Q: What does r²SCAN give for the (100) face of SnCdNa₂S₄ (I4̄) (thickness t = 12.9 Å)?
A: The electron affinity is 3.8 eV.

Task: estimate the r²SCAN result for a thin film exposing the (0001) face of PdPt₂Ca₄ (ca. 8 Å thick, in the ordered crystal's own setting, outermost Ca sites occupied by Mg).
Answer: work function φ 3.5 eV

Task: estimate the PBEsol result for the (11-20) surface of Ti4AlSiN2 (P-6m2) (4.4 Å film).
Answer: surface energy per unit area 2.4 J m-2

Q: What does r²SCAN give for the (001) face of B-tantalum pentoxide (thickness t = 8.1 Å)?
A: The surface energy per unit area is 1.7 J m-2.

Q: What does HSE06 give for ordered ZrIrCuAl₀.₅Ga₀.₅ (P4̄m2)?
A: The DOS within ~0.4 eV of EF is 0.509 states/eV per atom.

Q: What does PBEsol give for a substitutional Cl impurity at the C site (Cl(C)) in Hf₃CSb (Cmcm) (on 1 of 6 sublattice sites)?
A: The substitutional energy is 1.3 eV.

Task: estimate the r²SCAN result for a substitutional Ag impurity at the Ni site (Ag(Ni)) in Ni₄TiHf₂Si₄ (Immm) (on 1 of 12 sublattice sites).
Answer: DOS within ~0.4 eV of EF 0.400 states/eV per atom

Q: What does HSE06+D3 give for a substitutional Mo impurity at the Ge site (Mo(Ge)) in GeS₂ (germanium disulfide) (P4₂/nmc) (on 1 of 8 sublattice sites)?
A: The calculated largest energy gap near the Fermi level is 0.938 eV and the calculated occupied-unoccupied gap is 0.938 eV.
When undoped GeS2 (phase not stated) is measured, the band gap is 3.4 eV.

Task: estimate the PBEsol result for AlHg₂KS₄ (I222).
Answer: bulk modulus K 25 GPa

Task: estimate the r2SCAN+D3(BJ) result for the (010) face of blossite (copper pyrovanadate) (thickness t = 15.2 Å) (remark: not the ground state).
Answer: largest local magnetic moment (spin contribution) 0.686 μ_B

Q: What does SevenNet-l3i5 (machine-learned potential) give for Y3GaCu4O8 (C2/m)?
A: The polycrystalline shear modulus in the Voigt-Reuss-Hill approximation is 33.36 GPa, the VRH Young's modulus is 91.23 GPa, the maximum phonon frequency at Γ (simulation cell) is 713.2 cm⁻¹, the mixing enthalpy with respect to P63/mmc YCuO₂ and P63/mmc GaCuO₂ is 52.76 meV/atom, the VRH Poisson's ratio is 0.367 and the isotropic aggregate VP is 5.574 km s⁻¹.

Q: What does optPBE-vdW give for Ni₂PtCo (P4mm)?
A: The DOS within ~0.4 eV of EF is 1.388 states/eV per atom, the spin polarization around the Fermi energy is -54.26 % and the largest local magnetic moment (spin contribution) is 1.751 μ_B.

Q: What does PBEsol give for the (100) surface of RhNiP (P4/nmm) (8.7 Å film)?
A: The surface energy per unit area is 2.0 J m-2.

Task: estimate the AM05 result for a substitutional Zr impurity at the Mo site (Zr(Mo)) in MoB (molybdenum monoboride) (C2/c) (on 1 of 14 sublattice sites) (remark: doubtful: it includes the strain energy of another functional's geometry).
Answer: substitutional energy -0.5 eV

Q: What does r2SCAN+SOC give for the (100) surface of GaAl2As3 (Pmn21) (4.0 Å film)?
A: The electron affinity is 3.6 eV.

Task: estimate the CHGNet 0.3.0 (machine-learned potential) result for the (100) face of VNbTi₂O₈ (Imm2) (thickness t = 9.8 Å).
Answer: surface energy per unit area 0.6 J m-2

Q: What does PBEsol give for the (110) face of NiPdCo₃Fe₅ (P4mm) (thickness t = 5.7 Å)?
A: The work function φ is 4.9 eV.

Task: estimate the PET-OMat-S (machine-learned potential) result for the (100) face of GaRh₃ (Pmmn) (thickness t = 6.6 Å).
Answer: surface energy per unit area 1.6 J m-2

Q: What does MS1 give for the (001) face of Ni₂Mo (Cmcm) (thickness t = 8.3 Å)?
A: The work function φ is 4.9 eV.

Task: estimate the PBEsol result for a neutral La vacancy defect (Vac(La)) (next to 3 Pd and 4 Zn) in ZnPdLa₂ (P2₁/m) (32 atoms/cell).
Answer: DOS within ~0.4 eV of EF 0.978 states/eV per atom

Q: What does PBEsol give for Rb₂TeBr₄I₂ (I4/m)?
A: The formation energy per atom is -1.1 eV per atom.

Q: What does PBEsol give for Au₅Pd₄ (Immm)?
A: The minimum optical phonon frequency ω_min at the Γ point (imaginary modes negative) is 60.05 cm⁻¹.

Q: What does r²SCAN give for Cu₅Pd₆V (Cmmm)?
A: The DOS within ~0.4 eV of EF is 0.572 states/eV per atom.

Q: What does r2SCAN0 give for BaHOBr (Pnma)?
A: The calculated largest energy gap near the Fermi level is 6.777 eV and the calculated occupied-unoccupied gap is 6.777 eV.

Q: What does PBEsol give for the (110) surface of CoPt2Cu (P4/mmm) (7.6 Å film)?
A: The work function φ is 5.2 eV.

Task: estimate the HSE06+D3(BJ) result for NiFeTe (P3̄m1).
Answer: DOS within ~0.2 eV of EF 0.323 states/eV per atom, spin polarization around the Fermi energy -21.77 % and largest local magnetic moment (spin contribution) 3.192 μ_B

Task: estimate the HSE06 result for a substitutional W impurity at the Si site (W(Si)) (site 2 of 2) in Pd₂Si (palladium silicide) (P31m) (on 1 of 9 sublattice sites).
Answer: substitutional energy 3.6 eV

Task: estimate the r2SCAN+D3(BJ) result for a sheet of ZrSeTe (P63mc) (2 layers).
Answer: average nearest-neighbor distance ⟨dNN⟩ 2.761 Å, distance between the outermost atomic planes 9.941 Å and average interlayer spacing 6.622 Å

Q: What does vdW-DF3-opt1 give for Cu₃Au₈ (C2/m)?
A: The DOS within ~0.4 eV of EF is 0.297 states/eV per atom.

Task: estimate the PBEsol result for the (101) face of V₅Se₄ (I4/m) (thickness t = 12.3 Å).
Answer: DOS within ~0.2 eV of EF 0.798 states/eV per atom

Task: estimate the r²SCAN result for PtSiS (Pca2₁).
Answer: conduction-band effective mass 0.27 m₀

Q: What does mTASK give for a neutral In vacancy (site 1 of 2) in MgIn2HfO6 (R3) (40-atom cell)?
A: The total magnetization of the cell is 3 μ_B and the largest local magnetic moment (spin contribution) is 0.661 μ_B.